formula, space group, theory, result
FeGe2O4, P4122, r2SCAN+U, average volume of iron atoms by Bader partitioning 10.7 Å3; average volume of germanium atoms by Bader partitioning 11.4 Å3; average volume of oxygen atoms by Bader partitioning 12.4 Å3
C6H14Cl5MoN2O2, P-1, r2SCAN+rVV10 shifted to the HSE06 gap, energy at which direct absorption first reaches 1 per micrometre 3.69 eV; calculated E_onset − Eg 0.71 eV; energy at which direct absorption first reaches 10 per micrometre 4.56 eV; direct contribution to the absorption coefficient at 589 nm 0.00 per μm; limiting efficiency of a 0.5-micrometre-thick solar cell based on the direct absorption spectrum 1.1 %
Li3Mg2F7, Cmc21, r2SCAN shifted to the HSE06 gap, static refractive index n(0) 1.37; high-frequency relative permittivity 1.88; real part of the complex refractive index at 589 nm 1.38; long-wavelength birefringence 0.000; birefringence Δn at 589 nm 0.000; Abbe number (νd) 130
Li2PoBr6, P-31m, r2SCAN+rVV10, me* in the ab plane 1.1 m_e; effective electron mass in the c direction 1.2 m_e
Sc3TiRu4, R-3m, r2SCAN meta-GGA, average volume of scandium atoms by Bader partitioning 9.8 Å3; average volume of titanium atoms by Bader partitioning 9.8 Å3; average volume of ruthenium atoms by Bader partitioning 21.7 Å3
BaZnWF7, P21/c, r2SCAN+U, mean atoms-in-molecules (AIM) charge on Ba 1.77 e; mean atoms-in-molecules (AIM) charge on Zn 1.51 e; mean atoms-in-molecules (AIM) charge on W 2.21 e; mean atoms-in-molecules (AIM) charge on F -0.78 e
KTiPSe5, C2/m, r2SCAN+rVV10 shifted to the HSE06 gap, "n (λ = 589 nm, E at 14° to c) 2.84; n (λ = 589 nm, E at 23° to a) 3.16; nb(589 nm) 4.83"
ZrFeCoP2, I-4m2, r2SCAN meta-GGA, reflectivity at 450 nm 43 %; reflectivity at 550 nm 45 %; reflectivity at 633 nm 48 %; reflectivity at 650 nm 50 %